crystal	space group	system	theory	remark	ionization potential [eV]
trigonal TlRuTeO₆	P312, No. 149	(112̄0) surface, 7.9 Å film	HSE06	-	6.51
monoclinic Zn₃CdTe₄	Cm, No. 8	(010) surface, 4.4 Å film	HSE06	-	5.91
ZrMoO4	I41/amd	(110) surface, 3.5 Å film	TM	-	3.45
monoclinic ZrHf₄S₈Te₂	C2/m, No. 12	atomically thin sheet, 2 layers	vdW-DF2	-	5.17
Rb2AgCoCl6	P-3m1	(10-10) surface, 11.8 Å film	r2SCAN	-	5.16
rhombohedral ZrTeHI	R3m, No. 160	atomically thin sheet, 1 layer	HISS	doubtful	4.95
orthorhombic CdMgS₂	Pmmn, No. 59	(010) surface, 15.9 Å film	MS2	-	5.42
monoclinic BiTl₅Se₄	C2/m, No. 12	(110) surface, 8.3 Å film	LDA	-	4.93
monoclinic Cd₂PbSe₃	C2/c, No. 15	(010) surface, 18.5 Å film	HSE06	-	4.91
Pt₃HfSe₈	-	atomically thin sheet	HISS	-	5.99
tetragonal Cd₃BeS₄	I4̄2m, No. 121	(100) surface, 5.6 Å film	PBEsol	-	5.76
monoclinic Au₂ThK₂Te₄	C2/m, No. 12	(100) surface, 8.1 Å film	HSEsol	-	4.74
tetragonal Cs₂SbOF₅	I4mm, No. 107	(100) surface, 6.3 Å film	PBEsol	-	6.10
orthorhombic PtSr₂H₆	Cmce, No. 64	(110) surface, 5.1 Å film	vdW-DF2	-	4.80
rhombohedral BaSiF₆	R3̄m, No. 166	(112̄0) surface, 7.2 Å film	r2SCAN	-	9.21
trirutile Ta₂ZnO₆	-	(001) surface, 13.7 Å film	PBEsol	-	7.26
AgGaTe2	P21/c	(010) surface, 12.2 Å film	r2SCAN	-	5.42
monoclinic SnZrHf₂S₈	C2/m, No. 12	atomically thin sheet, 3 layers	BEEF-vdW	-	6.86
monoclinic CaSrO₄	C2/m, No. 12	(010) surface, 4.7 Å film	HSE06	-	4.57
α-Bi₂Rh	-	(010) surface, 6.8 Å film	WC	-	4.14
rhombohedral TiNa₂TeO₆	R3̄, No. 148	(112̄0) surface, 8.1 Å film	N12	-	6.50
triclinic In₂SiS₂Se	P1̄, No. 2	atomically thin sheet, 1 layer	HISS	-	5.62
Y6NiBr10	P-1	(010) surface, 8.1 Å film	LDA	-	4.37
Cd2HgSeTe2	Cmc21	(010) surface, 3.9 Å film	PBEsol	-	5.33
hexagonal ZnKP	P6₃/mmc, No. 194	(112̄0) surface, 6.1 Å film	HISS	-	4.53
KIn2ClBr2	I4/mmm	(110) surface, 12.9 Å film	HLE16	-	5.78
SiTe	-	atomically thin sheet	r2SCAN	-	4.66
rhombohedral IrKS₂	R3m, No. 160	(112̄0) surface, 9.2 Å film	HISS+SOC	-	4.13
monoclinic MoWS₃Te	Pm, No. 6	atomically thin sheet, 1 layer	r²SCAN+rVV10	doubtful	5.14
tetragonal NbYO₄	I4₁/a, No. 88	(101) surface, 4.7 Å film	vdW-DF2	-	6.17
tetragonal CuBaAs	I4₁md, No. 109	(110) surface, 6.2 Å film	rev-vdW-DF2	-	3.40
monoclinic MgBrAt	C2/m, No. 12	atomically thin sheet, 1 layer	HSEsol	-	6.37